Simulation summary

Q: What does r²SCAN with HSE06 band edges give for a substitutional F impurity at the O site (F_O) in cubic HfW₂O₈ (Wyckoff 4a (0.48, 0.48, 0.48), at the chemical potential limit that most favors the defect) (remark: further charges may be stable)?
A: The charge-state +1 formation energy (EF at the VB maximum) is -2.95 eV and the charge-state 0 formation energy (EF at the VB maximum) is 1.10 eV.

Q: What does DFT-r2SCAN give for a neutral missing Fe atom (v_Fe) in L10 FePd (iron chemical potential at its upper limit)?
A: The energy of formation with atoms fixed at their unrelaxed positions is 1.44 eV and the change in total magnetization is -3 μB.

Task: estimate the r²SCAN with HSE06 band edges result for a substitutional Si impurity at the P site (Si_P) in skutterudite IrP₃ (in the growth regime where the defect forms most readily).
Answer: charge-state 0 formation energy (EF at the VB maximum) -0.03 eV and charge-state -1 formation energy (EF at the VB maximum) -0.02 eV

Q: What does DFT-r2SCAN give for foordite (SnNb₂O₆)?
A: The heat of formation is -2.59 eV/atom.

Q: What does DD-RSH-CAM give for a Nb self-interstitial (Nbᵢ) in beta-BiNbO₄ (remark: further charges may be stable)?
A: The (4+/5+) transition level above the valence band is 2.87 eV, the (4+/5+) transition level below the conduction band is 1.58 eV, the (3+/4+) transition level above the valence band is 3.23 eV, the (3+/4+) transition level below the conduction band is 1.23 eV, the (+/3+) transition level above the valence band is 3.36 eV and the (+/3+) transition level below the conduction band is 1.09 eV.

Q: What does DD-RSH-CAM give for S vacancy in monoclinic Cu2SiS3 [Cc] (site 4a at 0.37 0.42 0.12) (remark: further charges may be stable)?
A: The (-/0) acceptor level above the valence band is 2.21 eV, the (-/0) acceptor level below the conduction band is 0.74 eV, the (2-/-) double acceptor level above the valence band is 2.49 eV and the (2-/-) double acceptor level below the conduction band is 0.46 eV.

Task: estimate the DFT-r2SCAN result for a random solid solution of (ScₓGd₁₋ₓ)₂O₃ (x = 0.375) [Ia3̄, #206].
Answer: volume 14.2 Å^3/atom

Task: estimate the r²SCAN+rVV10 with HSE06 band edges result for a substitutional F impurity at the O site (F_O) in Te₄O₉ [R3̄, #148] (18f site at (0.02, 0.17, 0.26), in equilibrium with the host's decomposition products) (remark: further charges may be stable).
Answer: formation energy with the Fermi level at midgap 0.15 eV

Q: What does r²SCAN+rVV10 with HSE06 band edges give for a substitutional F impurity at the O site (F_O) in C₁₄H₁₄N₁₂O₆Zn [P1̄, #2] (atomic position 2i: 0.31, 0.17, 0.0) (remark: further charges may be stable)?
A: The number of singly occupied orbitals in the +1 charge state is 0.00 and the number of singly occupied orbitals in the 0 charge state is 1.

Q: What does r²SCAN+rVV10 with HSE06 band edges give for a missing Ag atom (v_Ag) in silver magnesium gallium telluride (AgMg₂GaTe₄) [I4̄2m, #121] (in the growth regime where the defect forms most readily) (remark: further charges may be stable)?
A: The formation energy with the Fermi level at midgap is 0.20 eV.

Task: estimate the DFT-r2SCAN result for a random alloy of ScNb0.1Ta0.9O4 [P2/c].
Answer: heat of formation -3.47 eV/atom

Q: What does DFT-HSE06 give for a H–Al defect pair (Hᵢ–Al_Zr) in hafnium zirconium oxide (HfZrO₄) [Pc, #7] (compositionally ordered alloy)?
A: The pairing energy ((Al_Zr-Hᵢ) (q = +1) formed from Al_Zr (q = 0) + Hᵢ (q = +1), > 0 is attractive) is 0.28 eV, the pairing energy ((Al_Zr-Hᵢ) (q = 0) formed from Al_Zr (q = -1) + Hᵢ (q = +1), > 0 is attractive) is 0.81 eV and the pairing energy ((Al_Zr-Hᵢ) (q = -2) formed from Al_Zr (q = -1) + Hᵢ (q = -1), > 0 is attractive) is -0.01 eV.